At the MS0 level, rhombohedral AlB4P3As2 in R3m shows a calculated widest gap in the density of states around E_F of 0.748 eV and a calculated HOMO-LUMO energy gap ΔE_HL of 0.748 eV.
At the HSE06 level, Sr3Al2As4 in C2/m shows a calculated E_gap of 0.76 eV.
According to HSE06+D3(BJ), the Pb_Bi defect in rhombohedral Pt2BiSe3 in R-3m (1 in 4) has a density of states within about 0.4 eV of the Fermi energy of 0.330 states/eV per atom.
At the HISS level, a thin film exposing the (010) face of Cu5Sb (about 8 Å thick, with As for the outermost Sb) shows a calculated E_gap of 0.00 eV.
According to optB88-vdW, a sheet of PdTeI2 in P21/m (2 layers) has an E_vac − E_VBM of 5.66 eV.
According to PBEsol, a neutral Hf vacancy (site 2 of 3) in Hf3NbCN2 in Imm2 (35-atom cell, from the pure elements) has an energy of formation of 3.24 eV.
At the r²SCAN level, a thin film exposing the (11-20) face of ZnAlPS (about 13 Å thick (on the ordered crystal's own axes), with Sb for the outermost P) shows an E_vac − E_VBM of 5.73 eV.
According to optPBE-vdW, the neutral V_Y defect in trigonal Mg3Y3PtGa2 in P31m (27-atom cell, from the pure elements) (remark: doubtful: it includes the strain energy of another functional's geometry) has an energy of formation of 3.18 eV.